Simulation summary

rSCAN predicts that an atomically thin sheet of GeSb$_{2}$Se$_{4}$ in R3m, No. 160 (layer number N = 1) (remark: doubtful) has an electron affinity of 4.75 eV.
WC predicts that a (11$\bar{2}$0)-oriented α-GaN surface (slab thickness = 14.3 Å) has an electron affinity of 3.95 eV. When GaN (wurtzite, P63mc) is measured, the electron affinity is 4.1 eV (298 K).
PBEsol gives a (11$\bar{2}$0)-oriented wurtzite CuCl surface (slab thickness = 3.7 Å) an electron affinity of 3.22 eV.
PBE predicts that the (11$\bar{2}$0) face of potassium thallium bromide (KTlBr$_{2}$) in P$\bar{3}$m1, No. 164 (slab thickness = 6.8 Å) has an electron affinity of 2.40 eV.
HSE06 predicts that the (110) surface of LiH in Fm-3m (5.6 Å film) has an electron affinity of 0.93 eV.
PBEsol gives a (100)-oriented BVS$_{4}$ surface in I$\bar{4}$, No. 82 (slab thickness = 10.1 Å) an electron affinity of 5.14 eV.
PBE predicts that the (11-20) surface of CaZn2Sb2 in P-3m1 (8.7 Å film) has an electron affinity of 3.23 eV.
r²SCAN gives the (100) face of lanthanum scandium aluminum oxide (LaScAl$_{2}$O$_{6}$) in Imm2, No. 44 (slab thickness = 10.7 Å) (remark: doubtful: the cells may differ in a second way, such as a distortion that only some of them made, so their differences needn't come from the stated change) an electron affinity of 1.71 eV.
r²SCAN+D4 predicts that the (11-20) surface of CaIn2P2 in P63/mmc (4.0 Å film) has an electron affinity of 3.44 eV.
r²SCAN predicts that the (100) surface of GeSiO4 in C2/m (13.1 Å film) has an electron affinity of 5.48 eV.
r²SCAN predicts that the (10$\bar{1}$0) face of aluminum indium oxide (AlInO$_{3}$) in P6$_{3}$/mmc, No. 194 (slab thickness = 8.5 Å) has an electron affinity of 3.96 eV.
r²SCAN+rVV10 predicts that an atomically thin sheet of ordered Sn$_{0.5}$Ge$_{0.5}$Se$_{0.5}$Te$_{0.5}$ in Pm, No. 6 (2 monolayers) (remark: doubtful) has an electron affinity of 4.63 eV.
rev-vdW-DF2 predicts that an atomically thin sheet of ordered InTe$_{0.5}$Se$_{0.5}$ in P6$_{3}$mc, No. 186 (2 monolayers) (remark: doubtful) has an electron affinity of 4.59 eV.
PBE predicts that a (11$\bar{2}$0)-oriented ordered CdS$_{0.8}$Se$_{0.2}$ surface in R3m, No. 160 (slab thickness = 4.2 Å) has an electron affinity of 3.91 eV.
SCAN predicts that a sheet of In5GaTeSe5 (remark: doubtful) has an electron affinity of 4.06 eV.
HSE06@PBE gives a (010)-oriented ordered In$_{0.4}$Ga$_{0.2}$Al$_{0.4}$P surface in Cm, No. 8 (slab thickness = 7.9 Å) an electron affinity of 3.84 eV.
HSE06@PBE gives an atomically thin sheet of Ga$_{3}$Te$_{2}$Se in Cm, No. 8 (2 monolayers) (remark: doubtful) an electron affinity of 3.65 eV.
PBEsol gives the (010) face of barium lanthanum niobium oxide (Ba$_{2}$LaNbO$_{6}$) in C2/m, No. 12 (slab thickness = 12.1 Å) an electron affinity of 2.39 eV.
HSE06@PBE gives a (11$\bar{2}$0)-oriented β-NaS surface (slab thickness = 4.5 Å) an electron affinity of 1.72 eV.
r²SCAN gives the (100) surface of YNbO4 in P21 (15.3 Å film) an electron affinity of 3.93 eV.
HSE06@PBE predicts that the (100) surface of In2AlSb3 in I-4m2 (9.1 Å film) has an electron affinity of 3.65 eV.
PBE+D4 gives a (100)-oriented Al$_{2}$InPAs$_{2}$ surface in Imm2, No. 44 (slab thickness = 8.2 Å) an electron affinity of 4.12 eV.
HSE06@PBE gives an atomically thin sheet of BiSbSeTe$_{2}$ in P2$_{1}$/m, No. 11 (3 monolayers) an electron affinity of 4.37 eV.
PBEsol predicts that the (100) face of stishovite (SiO$_{2}$) (slab thickness = 6.4 Å) has an electron affinity of 4.24 eV. Experimentally, SiO2 (amorphous) has an electron affinity of 0.9 eV (300 K, approximate).
r²SCAN+rVV10 predicts that a (010)-oriented ordered Mg$_{0.5}$Hg$_{0.25}$Zn$_{0.25}$O surface in Amm2, No. 38 (slab thickness = 12.0 Å) has an electron affinity of 4.83 eV.
PBE predicts that a (100)-oriented tetragonal ZrOS surface in P4/nmm, No. 129 (slab thickness = 5.4 Å) has an electron affinity of 4.04 eV.
PBE0@PBE predicts that a (11$\bar{2}$0)-oriented B$_{3}$PAsSb surface in P3m1, No. 156 (slab thickness = 6.8 Å) has an electron affinity of 4.10 eV.
PBEsol gives the neutral Se$_{Ge}$ defect (site 1 of 2) in a sheet of GeAsSe (simulation box of 24 atoms) (remark: doubtful) an electron affinity of 4.26 eV.
PBE+D3(BJ) predicts that an atomically thin sheet of HfSSe in P2/m, No. 10 (3 monolayers) has an electron affinity of 5.25 eV.
PBEsol gives a (110) film of PbSe (about 9 Å thick, with Ge for the outermost Pb) an electron affinity of 4.62 eV.
HSE06@PBE predicts that an atomically thin sheet of β-MgCl$_{2}$ in P$\bar{3}$m1, No. 164 (3 monolayers) has an electron affinity of 1.95 eV.
HSE06@PBE predicts that a (001)-oriented diamond cubic Si surface (H-capped slab of thickness 16.3 Å) has an electron affinity of 3.67 eV.